Compound & Space group & Theory & Result \\
\hline
LaMnGa4 & Pmma & r2SCAN meta-GGA & lanthanum 5d occupation number per atom 2.3; centre of gravity of the occupied La 5d states with respect to the Fermi energy -2.49 eV; lanthanum 4f occupation number per atom 0.2; centre of gravity of the occupied La 4f states with respect to the Fermi energy -1.42 eV; manganese 3d occupation number per atom 5.8; centre of gravity of the occupied Mn 3d states with respect to the Fermi energy -2.49 eV \\
C5H6ClN3O & Pnma & r²SCAN+rVV10 & carbon 2p occupation number per atom 2.4; occupied C 2p band center relative to the valence band maximum -4.52 eV; hydrogen 1s occupation number per atom 0.7; occupied H 1s band center relative to the valence band maximum -4.11 eV; oxygen 2p occupation number per atom 4.0; occupied O 2p band center relative to the valence band maximum -3.67 eV \\
Mn(CO3)2 & P2_1/c & r²SCAN+U & manganese 3d occupation number per atom 4.8; occupied Mn 3d band center relative to the valence band maximum -4.11 eV; carbon 2p occupation number per atom 1.4; occupied C 2p band center relative to the valence band maximum -6.11 eV; oxygen 2p occupation number per atom 4.7; occupied O 2p band center relative to the valence band maximum -3.40 eV \\
CaMg30HfO32 & P4/mmm & r2SCAN meta-GGA & hafnium 5d occupation number per atom 2.7; centre of gravity of the occupied Hf 5d states with respect to the Fermi energy -4.97 eV; oxygen 2p occupation number per atom 5.5; centre of gravity of the occupied O 2p states with respect to the Fermi energy -7.81 eV \\
Ba2MnAu3Sb4 & P-4m2 & r²SCAN+rVV10 & antimony 5s occupation number per atom 1.8; centre of gravity of the occupied Sb 5s states with respect to the Fermi energy -9.73 eV; antimony 5p occupation number per atom 4.0; centre of gravity of the occupied Sb 5p states with respect to the Fermi energy -3.37 eV \\
La3TiN4 & Pmn2_1 & r2SCAN meta-GGA & lanthanum 5d occupation number per atom 1.5; centre of gravity of the occupied La 5d states with respect to the Fermi energy -3.56 eV; lanthanum 4f occupation number per atom 0.2; centre of gravity of the occupied La 4f states with respect to the Fermi energy -3.03 eV; titanium 3d occupation number per atom 2.2; centre of gravity of the occupied Ti 3d states with respect to the Fermi energy -3.89 eV \\
Ca2Ag3Cl8 & C2/m & r²SCAN+rVV10 & silver 4d occupation number per atom 9.8; occupied Ag 4d band center relative to the valence band maximum -2.15 eV; chlorine 3p occupation number per atom 5.6; occupied Cl 3p band center relative to the valence band maximum -2.45 eV \\
elpasolite-type (NH4)2NaInF6 & - & r2SCAN meta-GGA & hydrogen 1s occupation number per atom 0.4; occupied H 1s band center relative to the valence band maximum -5.69 eV; fluorine 2p occupation number per atom 5.7; occupied F 2p band center relative to the valence band maximum -0.74 eV \\
W6AlGe & Pm-3 & r2SCAN meta-GGA & tungsten 5d occupation number per atom 5.0; centre of gravity of the occupied W 5d states with respect to the Fermi energy -3.26 eV; aluminum 3p occupation number per atom 2.4; centre of gravity of the occupied Al 3p states with respect to the Fermi energy -4.08 eV; germanium 4s occupation number per atom 1.3; centre of gravity of the occupied Ge 4s states with respect to the Fermi energy -10.73 eV \\
YbFe4Al8 & I4/mmm & r2SCAN meta-GGA & ytterbium 5d occupation number per atom 2.4; centre of gravity of the occupied Yb 5d states with respect to the Fermi energy -3.20 eV; ytterbium 4f occupation number per atom 13.7; centre of gravity of the occupied Yb 4f states with respect to the Fermi energy -0.41 eV; iron 3d occupation number per atom 6.9; centre of gravity of the occupied Fe 3d states with respect to the Fermi energy -2.32 eV \\
CaBiF5 & P21/c & r2SCAN meta-GGA & bismuth 6s occupation number per atom 1.8; occupied Bi 6s band center relative to the valence band maximum -6.87 eV; bismuth 6p occupation number per atom 1.0; occupied Bi 6p band center relative to the valence band maximum -3.56 eV; fluorine 2p occupation number per atom 5.7; occupied F 2p band center relative to the valence band maximum -2.23 eV \\
Sr5Zn2Bi & I4/mcm & r2SCAN meta-GGA & zinc 3d occupation number per atom 10; centre of gravity of the occupied Zn 3d states with respect to the Fermi energy -7.15 eV; bismuth 6s occupation number per atom 1.9; centre of gravity of the occupied Bi 6s states with respect to the Fermi energy -10.77 eV; bismuth 6p occupation number per atom 4.9; centre of gravity of the occupied Bi 6p states with respect to the Fermi energy -2.30 eV \\
Lu2BiGaS6 & P21/m & r²SCAN+rVV10 & lutetium 5d occupation number per atom 1.8; lutetium 4f occupation number per atom 14; occupied Lu 4f band center relative to the valence band maximum -3.74 eV; bismuth 6s occupation number per atom 1.9; occupied Bi 6s band center relative to the valence band maximum -9.90 eV; bismuth 6p occupation number per atom 2.1 \\
CeIr2P2 & P4/nmm & r2SCAN meta-GGA & cerium 5d occupation number per atom 2.5; centre of gravity of the occupied Ce 5d states with respect to the Fermi energy -3.46 eV; cerium 4f occupation number per atom 1.1; centre of gravity of the occupied Ce 4f states with respect to the Fermi energy -0.74 eV; iridium 5d occupation number per atom 7.8; centre of gravity of the occupied Ir 5d states with respect to the Fermi energy -3.91 eV \\
TlThCl5 & Immm & r²SCAN+rVV10 & thallium 6s occupation number per atom 2.0; occupied Tl 6s band center relative to the valence band maximum -2.71 eV; thallium 6p occupation number per atom 0.6; thorium 6d occupation number per atom 2.0; thorium 5f occupation number per atom 0.6; occupied Th 5f band center relative to the valence band maximum -1.37 eV \\
BaCaRhIn2 & P4/mmm & r2SCAN meta-GGA & barium 5p occupation number per atom 5.9; centre of gravity of the occupied Ba 5p states with respect to the Fermi energy -14.36 eV; rhodium 4d occupation number per atom 8.6; centre of gravity of the occupied Rh 4d states with respect to the Fermi energy -2.45 eV; indium 5s occupation number per atom 1.4; centre of gravity of the occupied In 5s states with respect to the Fermi energy -5.50 eV \\
Ho4IrIn & F-43m & r2SCAN meta-GGA & indium 5p occupation number per atom 2.4; centre of gravity of the occupied In 5p states with respect to the Fermi energy -2.19 eV \\
C3H10N2O2 & Pna2_1 & r²SCAN+rVV10 & carbon 2p occupation number per atom 2.6; occupied C 2p band center relative to the valence band maximum -5.11 eV; hydrogen 1s occupation number per atom 0.5; occupied H 1s band center relative to the valence band maximum -5.45 eV; oxygen 2p occupation number per atom 4.8; occupied O 2p band center relative to the valence band maximum -2.55 eV \\
Pd5AuBi4 & I4 & r2SCAN meta-GGA & palladium 4d occupation number per atom 9.4; centre of gravity of the occupied Pd 4d states with respect to the Fermi energy -2.81 eV; gold 5d occupation number per atom 9.7; centre of gravity of the occupied Au 5d states with respect to the Fermi energy -4.61 eV; bismuth 6s occupation number per atom 1.8; centre of gravity of the occupied Bi 6s states with respect to the Fermi energy -10.93 eV \\
Pd5AgGa & P4/mmm & r2SCAN meta-GGA & gallium 4p occupation number per atom 1.9; centre of gravity of the occupied Ga 4p states with respect to the Fermi energy -3.52 eV \\
AgBiS2 & C2/c & r2SCAN meta-GGA & silver 4d occupation number per atom 9.8; occupied Ag 4d band center relative to the valence band maximum -3.15 eV; bismuth 6s occupation number per atom 1.9; occupied Bi 6s band center relative to the valence band maximum -10.46 eV; bismuth 6p occupation number per atom 2.3; sulfur 3p occupation number per atom 4.7 \\
SrZn2Sb2 & Amm2 & r²SCAN+rVV10 & zinc 3d occupation number per atom 10; centre of gravity of the occupied Zn 3d states with respect to the Fermi energy -7.54 eV; antimony 5s occupation number per atom 1.8; centre of gravity of the occupied Sb 5s states with respect to the Fermi energy -9.31 eV; antimony 5p occupation number per atom 4.7; centre of gravity of the occupied Sb 5p states with respect to the Fermi energy -2.48 eV \\
Sc2Mn2Ge2C & I4/mmm & r2SCAN meta-GGA & germanium 4p occupation number per atom 3.3; centre of gravity of the occupied Ge 4p states with respect to the Fermi energy -2.82 eV; carbon 2p occupation number per atom 3.5; centre of gravity of the occupied C 2p states with respect to the Fermi energy -4.18 eV \\
ordered Hf0.5Zr0.5PtSn & Pm & r2SCAN meta-GGA & hafnium 5d occupation number per atom 2.9; occupied Hf 5d band center relative to the valence band maximum -2.43 eV; zirconium 4d occupation number per atom 3.0; occupied Zr 4d band center relative to the valence band maximum -2.26 eV; platinum 5d occupation number per atom 8.9; occupied Pt 5d band center relative to the valence band maximum -3.98 eV \\
RaYbAgS3 & C2/m & r2SCAN meta-GGA & silver 4d occupation number per atom 9.8; centre of gravity of the occupied Ag 4d states with respect to the Fermi energy -3.26 eV; ytterbium 5d occupation number per atom 1.9; ytterbium 4f occupation number per atom 13.3; centre of gravity of the occupied Yb 4f states with respect to the Fermi energy -1.38 eV; sulfur 3p occupation number per atom 5.0 \\
MgMnRh2 & P4/mmm & r2SCAN meta-GGA & manganese 3d occupation number per atom 5.5; centre of gravity of the occupied Mn 3d states with respect to the Fermi energy -2.78 eV; rhodium 4d occupation number per atom 8.6; centre of gravity of the occupied Rh 4d states with respect to the Fermi energy -2.29 eV \\
La2Ir3ZnAl4 & P-4m2 & r2SCAN meta-GGA & lanthanum 5d occupation number per atom 2.1; centre of gravity of the occupied La 5d states with respect to the Fermi energy -2.76 eV; lanthanum 4f occupation number per atom 0.2; centre of gravity of the occupied La 4f states with respect to the Fermi energy -1.94 eV; iridium 5d occupation number per atom 8.2; centre of gravity of the occupied Ir 5d states with respect to the Fermi energy -2.76 eV \\
TbRh3C & Pm-3m & r2SCAN meta-GGA & terbium 5d occupation number per atom 2.0; centre of gravity of the occupied Tb 5d states with respect to the Fermi energy -3.35 eV; rhodium 4d occupation number per atom 8.1; centre of gravity of the occupied Rh 4d states with respect to the Fermi energy -2.99 eV; carbon 2p occupation number per atom 3.1; centre of gravity of the occupied C 2p states with respect to the Fermi energy -5.97 eV \\
BiSnF5 & C2/c & r2SCAN meta-GGA & bismuth 6s occupation number per atom 1.9; occupied Bi 6s band center relative to the valence band maximum -8.28 eV; bismuth 6p occupation number per atom 0.9; occupied Bi 6p band center relative to the valence band maximum -5.07 eV; tin 5s occupation number per atom 1.7; occupied Sn 5s band center relative to the valence band maximum -2.93 eV \\
K3LaF7 & Cm & r2SCAN meta-GGA & fluorine 2p occupation number per atom 5.6; centre of gravity of the occupied F 2p states with respect to the Fermi energy -1.39 eV \\
CrCoGe & P63/mmc & r2SCAN meta-GGA & chromium 3d occupation number per atom 5.1; centre of gravity of the occupied Cr 3d states with respect to the Fermi energy -2.40 eV; cobalt 3d occupation number per atom 8.0; centre of gravity of the occupied Co 3d states with respect to the Fermi energy -1.83 eV; germanium 4s occupation number per atom 1.4; centre of gravity of the occupied Ge 4s states with respect to the Fermi energy -9.83 eV \\
LiGa(SeO4)2 & C2/m & r2SCAN meta-GGA & oxygen 2p occupation number per atom 4.9; occupied O 2p band center relative to the valence band maximum -2.59 eV \\